Computed values

Formula & Space group & Case & Functional & Remark & Electron affinity [eV] & experimental value \\
\hline
hexagonal InGaSSe & P6_3mc, no. 186 & 2D slab, 1 layer & HSE06@PBE & doubtful & 3.63 & - \\
tetragonal LuScO2Br2 & P4mm, no. 99 & 2D slab, 1 layer & optB88-vdW & doubtful & 4.31 & - \\
monoclinic Hf2TiSe6 & C2/m, no. 12 & 2D slab, 1 layer & r2SCAN+rVV10 & - & 5.35 & - \\
rhombohedral In5Sb4Bi & R3m, no. 160 & (11-20) slab, 4.6 Å film & PBE+D3 & - & 3.44 & - \\
hexagonal BN & P-6m2, no. 187 & 2D slab, 1 layer & r²SCAN & - & 0.80 & BN (cubic, F-43m): electron affinity -0.3 eV \\
orthorhombic Na3AlGeSe & Ima2, no. 46 & (010) slab, 20.6 Å film & PBEsol+D3(BJ) & - & 1.64 & - \\
alpha-PbO & P4/nmm & sheet, 1 layer & rev-vdW-DF2 & - & 2.32 & - \\
V2MoO8 & - & Sn substituting for V (site 2 of 2) in a sheet, 1 in 6 & GGA-PBE & doubtful & 7.85 & - \\